First-principles data

compound & symmetry & system & experiment & theory & remark & result \\
\hline
antifluorite dimagnesium germanide & - & - & formation enthalpy = -115 kJ/mol & DFT-PBE & doubtful: it includes the strain energy of another functional's geometry & formation energy -0.27 eV per atom \\
orthorhombic K$_2$PtS$_2$ & No. 71 & - & - & DFT-PBE & doubtful & m$_h$* (harmonic average over directions) 1.755 m_0 \\
V6NiSi & Pm-3 & 1 + 1 superlattice & - & DFT-PBE & - & magnetic moment per atom 0.23 μB/atom \\
LuYO3 & P3m1 & - & - & MACE-MPA-0 (machine-learned potential) & - & elastic stiffness constant C$_{44}$ 83.50 GPa; ω$_{max}$(Γ) of the simulation cell 493.3 cm-1; Poisson's ratio (Hill) 0.357; isotropic aggregate V$_P$ 5.316 km/s; v$_t$ (polycrystal) 2.506 km/s; θ$_D$^el 354.6 K \\
monoclinic ZrSnSe$_4$ & No. 10 & - & - & r2SCAN+rVV10 & doubtful: it includes the strain energy of another functional's geometry & formation energy -0.95 eV per atom \\
monoclinic Al$_4$N$_2$PAs & No. 6 & - & - & MACE-MPA-0 (machine-learned potential) & - & V/N 15.6 Å^3/atom \\
monoclinic niobium diantimonide & No. 12 & - & - & PET-OMAD-S (machine-learned potential) & - & formation energy -0.33 eV per atom \\
monoclinic Cd$_3$ZnS$_2$Se$_2$ & No. 6 & - & - & Stillinger-Weber (force field) & - & V/N 24.9 Å^3/atom \\
hexagonal Ti$_4$P$_2$IBr & No. 187 & 2 + 2 superlattice & - & PET-OMat-S (machine-learned potential) & - & formation energy -0.78 eV per atom \\
ScSbSeTe2 & - & sheet, two layers, turned 180°, Te over Se & - & vdW-DF2 & doubtful: the smearing may have much effect on the result & E$_{vac}$ − E$_{VBM}$ 5.85 eV \\
MnBi2Te4 & - & sheet, two layers, parallel, Te over a deeper Te & - & PBE+rVV10L+U & - & E$_{vac}$ − E$_{VBM}$ 4.61 eV \\
orthorhombic FeCoPdNi & No. 47 & - & - & DFT-PBEsol & - & V/N 11.8 Å^3/atom \\
vanadium(IV) telluride & - & nanosheet & - & DFT (LDA) & doubtful: it includes the strain energy of another functional's geometry & formation energy -0.24 eV per atom \\
cubic Cr$_2$RhCo & No. 225 & - & - & DFT-PBEsol & - & magnetic moment per atom 1.47 μB/atom \\
trigonal AlGaSb$_2$ & No. 156 & 1 + 1 superlattice & - & WC & - & theoretical E$_g$ 0.18 eV \\
monoclinic CdHg$_2$Se$_3$ & No. 5 & - & - & DFT-PBEsol & - & V/N 25.3 Å^3/atom \\